Compound & System & Method & net unpaired electron count at an internuclear distance of 0.45 Å & net unpaired electron count at an internuclear distance of 0.5 Å & net unpaired electron count at an internuclear distance of 0.6 Å & net unpaired electron count at an internuclear distance of 0.7 Å & net unpaired electron count at an internuclear distance of 0.8 Å & net unpaired electron count at an internuclear distance of 0.9 Å \\
\hline
free pair of neutral boron and hafnium atoms & spin-polarized (unrestricted), lowest state found & scalar-relativistic r2SCAN & 1 & 1 & 1 & 1 & 1 & 1 \\